Within PBEsol+D3(BJ), AgCuAl2 in P2/m is found to have a DOS near E_F (about ±0.4 eV) of 0.349 states/eV per atom.
SnSi4C3Ge2 in P3m1 was studied in PBE+D3(BJ), where its DOS near E_F (about ±0.4 eV) equals 0.129 states/eV per atom.
Within DFT-PBEsol, a neutral Se vacancy (4-fold site) in GaNb4Se8 in F-43m (26-atom cell) (remark: doubtful) is found to have a DOS near E_F (about ±0.4 eV) of 0.429 states/eV per atom.
Al7 Au1 Sc8 in I4/mmm, No. 139 (near configuration) was studied in DFT-PBE, where its DOS near E_F (about ±0.4 eV) equals 0.606 states/eV per atom.
A Ge-for-Sn substitution (Ge_Sn) in Ag1 Cu2 Sn1 in P-6m2, No. 187 (1 of 8 replaced) was studied in DFT (LDA), where its DOS near E_F (about ±0.4 eV) equals 0.415 states/eV per atom.
Within DFT (LDA), a neutral Zr vacancy in ZrSnS2Te2 in P3m1 (24-atom cell) (remark: doubtful: the cell, or its vacuum, may be too small for this result) is found to have a DOS near E_F (about ±0.4 eV) of 0.390 states/eV per atom.
Within DFT (LDA), Sn2S2SeTe in P3m1 (under +1% of biaxial strain in the (0001) plane (on the ordered crystal's own axes)) is found to have a DOS near E_F (about ±0.4 eV) of 0.261 states/eV per atom.
A S-for-Se substitution (S_Se) (site 1 of 3) in Pd1 Se1 Te1 in P3m1, No. 156 (1 of 12 replaced) was studied in PBE+D3(BJ), where its DOS near E_F (about ±0.4 eV) equals 0.473 states/eV per atom.
A neutral vacant N site (Va_N) (site 2 of 2) in C1 N3 Zr4 in P4/mmm, No. 123 (32-atom supercell at +2.4% (001) epitaxial strain) was studied in DFT-r2SCAN, where its DOS near E_F (about ±0.4 eV) equals 0.305 states/eV per atom.
ordered Hf0.75Zr0.25N in Cm, No. 8 was studied in DFT-r2SCAN, where its DOS near E_F (about ±0.4 eV) equals 0.237 states/eV per atom.
Within DFT-PBEsol, B2 AlCo in Pm-3m, No. 221 is found to have a DOS near E_F (about ±0.4 eV) of 0.427 states/eV per atom, an intraband plasma frequency ω_p (isotropic average) of 4.071 eV and an orientationally averaged ρλ figure of merit of 16.68 10⁻¹⁶ Ω m².
Within DFT-PBEsol, a neutral Hf vacancy in HfNb2TiSi4 in R3m (32-atom cell) is found to have a DOS near E_F (about ±0.4 eV) of 0.598 states/eV per atom.
Ni1 Sc1 in P4/mmm, No. 123 (with +3% equibiaxial strain applied parallel to (001)) was studied in DFT-r2SCAN, where its DOS near E_F (about ±0.4 eV) equals 0.681 states/eV per atom.
Within DFT-PBEsol, a neutral Zr-on-Hg antisite in Zr3Hg in Pm-3n (32-atom cell) is found to have a DOS near E_F (about ±0.4 eV) of 0.983 states/eV per atom.
A Si-for-Ge substitution (Si_Ge) (next to 3 Ag and 6 Y) in Ag1 Ge1 Y1 in P31m, No. 157 (1 of 9 replaced) was studied in DFT-r2SCAN, where its DOS near E_F (about ±0.4 eV) equals 0.142 states/eV per atom.
A neutral vacant N site (Va_N) (site 1 of 3) in C1 N5 Zr6 in P-3m1, No. 164 (supercell of 36 atoms) was studied in DFT-PBEsol, where its DOS near E_F (about ±0.4 eV) equals 0.290 states/eV per atom.